DFT results

According to RPBE on r2SCAN+rVV10 geometries, a shorted capacitor of wurtzite AlN (0001) between NiAl(110) electrodes (8 cation planes thick, CsCl-type NiAl strained to fit the film, abrupt single-domain model, polarized from bottom to top, with one N moved from the film's outermost layer into the electrode at the bottom interface, one per 42 Å², neutral cell) (remark: not checked against measurements; the electrode is strained by up to 6.0%; an electrode reconstructed) has an E(N moved into electrode) − E(N on its original site) of 3.01 eV.